Calculated properties

With r²SCAN, we obtain for an aluminum substitutional on gallium (Al_{Ga}) (site 1 of 3) in Ca₂IrPd₃Ga₄ (#21) (1/12 substitution) a density of states within about 0.4 eV of the Fermi level of 0.406 states/eV per atom.